DFT results

Pb3SnTe4 [Pm-3m] by r2SCAN+rVV10 -> ρ 7.72 g cm⁻³, signed distance to the hull of all other phases (positive above) 5 meV per atom, cohesive energy 3.28 eV atom⁻¹
BaLu2O4 [Cmcm] by DFT (r2SCAN) -> incompressibility 133 GPa
Sc3SbTe2 [Immm] by DFT (r2SCAN) -> atomic volume 25.5 A^3/atom
CsMg4P3 [P4/mmm], element: Mg by r2SCAN, harmonic -> min. optical phonon freq. at Γ (DFT-r2SCAN, neg. if imag.) 41 1/cm, ω_max(Γ) (r2SCAN, no LO-TO splitting) 364 1/cm, DFT (r2SCAN) frequency of the lowest-lying period-doubling lattice mode (imaginary taken as negative) 28 1/cm, wavenumber of the largest imaginary mode at the r²SCAN level (written as negative, 0 if absent) 0 1/cm, highest frequency in the r²SCAN phonon dispersion 411 1/cm, first moment of the normalized r2SCAN phonon density of states 216 1/cm
YBi3S6 [P21/m] by strained cells' stresses (r2SCAN+rVV10) -> longitudinal elastic constant supplied to AMSET 73 GPa
Sc5SiSe4 [I4/m], start: r²SCAN by G0W0@r2SCAN -> quasiparticle residue ZF at the Fermi surface in G₀W₀ starting from r2SCAN 0.65, reduction in band dispersion at EF by G₀W₀ corrections to r²SCAN -4 %, occupied quasiparticle bandwidth from one-shot GW on r2SCAN 2.70 eV
MgMnTi2O6 [R3] by DFT (r2SCAN) -> phonon mean free path at which the normalized cumulative κL reaches 0.5 (BTE with r2SCAN, T = 300 K) 52.4 nm, τ_4ph⁻¹/τ_tot⁻¹ for heat-carrying modes (r2SCAN-BTE, T = 300 K) 4.8 %, κL/κL,bulk for a grain size of 50 nm (r2SCAN, 300 K) 51.8 %
Nb3C2 [R-3m] by r2SCAN+rVV10, from the Fermi surface -> mean free-carrier plasma frequency ωpl 5.13 eV
Ag2GaCrO4 [P2/m] by r2SCAN+U -> incompressibility 161 GPa
CaNdMgTaO6 [Pc], (11-3) surface by DFT (r2SCAN) -> surface energy γ 1.47 J/m²
LiSrSb [Pnma] by r2SCAN's bands fitted to HSE06's (with spin-orbit coupling) -> band gap used in the calculation (HSE06 with spin-orbit coupling) 0.98 eV
Hf3Zn5 [Cmmm] by r2SCAN+rVV10 -> incompressibility 121 GPa
SrCu2Sb2 [P4/nmm] by DFT (r2SCAN) -> average interband ε2 from 800 to 2500 nm 12.2, average 700–1350 nm optical absorption per particle volume for a small spherical nanoparticle in water 9.9 μm² per μm³, average 400–700 nm optical absorption per particle volume for a small spherical nanoparticle in water 11.7 μm² per μm³
rhombohedral Ca3SiO5 [R3m], (10-14) surface by DFT (r2SCAN) (remark: perhaps lowered by a distortion) -> surface energy γ 1.63 J/m²
Li4Nb3TeO12 [P1], (110) surface by DFT (r2SCAN) (remark: perhaps lowered by a distortion) -> surface energy γ 0.64 J/m²
MgMo2O4 [Fd-3m], temperature: 300, grain: 50, mass of: Mo, mass: 27.0 by Boltzmann equation in r2SCAN+U, with Mo's mass set to 27 -> mean relative phonon linewidth at 300 K (BTE, r2SCAN+U, one element's mass changed) 0.50 %, interband tunnelling share of the lattice thermal conductivity at 300 K (Boltzmann equation, r²SCAN+U, modified mass for one element) 2.00 %, four-phonon scattering fraction for heat-carrying phonons at 300 K (BTE, r2SCAN+U, one element's mass changed) 12.0 %, phonon MFP at 50% κL accumulation at 300 K from the r2SCAN+U BTE with the atomic mass of one element modified 85.2 nm